## CaLa₂Pt₉ (space group R3̄m)
r²SCAN results
interband ε2 (3 eV): 13
interband ε2 (5 eV): 7.7

## Na2ZnO2 (space group P21/c)
HSE06 results
computed band gap: 3.12 eV

## Ta₃Pd₇Au₂ (space group I4/mmm)
r²SCAN results
reflectance (450 nm): 54 %
reflectance (550 nm): 53 %
reflectance (633 nm): 53 %
reflectance (650 nm): 52 %

## Zr₄CNS₂ (space group P3̄m1)
r²SCAN results
remark: metallic, and in good metals electrons carry most of the heat
bulk over shear modulus: 1.63
longitudinal sound speed: 7.15 km/s
transverse sound speed: 4.16 km/s
mean sound speed: 4.61 km/s
Debye temperature: 554 K
minimum lattice thermal conductivity: 1.4 W/(m K)

## Sr6AsP2N (space group P21/c)
r2SCAN+rVV10 results
mean electron mass: 0.25 m_e

## Mo₄Rh₃Ir₂ (space group C2/m), 193Ir Mössbauer spectrum
r²SCAN results
isomer shift against Ir metal (Ir): 1.23 mm/s

## La₁₀Ge₃Te₃ (space group P6̄2m)
r²SCAN results
field gradient Vzz (Ge): 3.94 ×10²¹ V/m²
field gradient's asymmetry (Ge): 0.93
quadrupole coupling size (Ge): 18.7 MHz
highest NQR line (Ge): 2.88 MHz
field gradient Vzz (Te): 3.24 ×10²¹ V/m²
field gradient's asymmetry (Te): 0.08

## Ag2InAlSe4 (space group I-4)
r2SCAN+rVV10 results
bulk modulus: 57 GPa

## Sr2MgGa (space group P4/mmm)
r²SCAN results
volume: 32.7 Å³/atom

## MgZr2TaN4 (space group P2/m)
r²SCAN results
interband ε2 (3 eV): 1.8
interband ε2 (5 eV): 4.0

## PdNbI6 (space group C2/m)
r2SCAN+rVV10 results
hole mass (at 17° from a): 2.3 m_e
hole mass (along b): 3.4 m_e
hole mass (at 17° from the normal to the ab plane): 4.8 m_e

## NbRh2Ir (space group P4/mmm)
r²SCAN results
interband ε2 (3 eV): 39
interband ε2 (5 eV): 9.4

## PdAu₂Bi (space group F4̄3m)
r²SCAN results
mean Bader charge (Pd): -0.18 e
mean Bader charge (Au): -0.28 e
mean Bader charge (Bi): 0.74 e

## ScPd₂Si₂ (space group P4/nmm)
r²SCAN results
nearest neighbours (Pd–Si): 2.34 Å
nearest neighbours (Sc–Si): 2.99 Å

## DyNiGe₂ (space group Cmcm)
r²SCAN results
elastic constant (C44): 64.0 GPa
elastic constant (C55): 51.6 GPa
elastic constant (C66): 49.3 GPa

## KBaAsO₄ (space group Pnma)
HSE06 results
computed band gap: 6.03 eV